crystal & symmetry & case & functional & result \\
\hline
Sn2PbSe3 & P-3m1, no. 164 & - & PBEsol & lattice parameter along the a axis 4.237 Å; lattice parameter c 10.41 Å; ρ_calc 6.994 g/cm³; average distance from each atom to its closest neighbor 2.987 Å; shortest center-to-vertex distance in the Se coordination polyhedron 2.975 Å; maximum distance from Se to its first-shell neighbors 3.043 Å \\
ordered Hg0.125Zn0.875Se0.125Te0.875 & Pm, no. 6 & uniaxially strained by -2% along [001] & r2SCAN & lattice parameter along the a axis 7.512 Å; b-axis lattice constant 4.337 Å; lattice parameter c 13.92 Å; ρ_calc 5.971 g/cm³; average distance from each atom to its closest neighbor 2.608 Å; shortest center-to-vertex distance in the Te coordination polyhedron 2.613 Å \\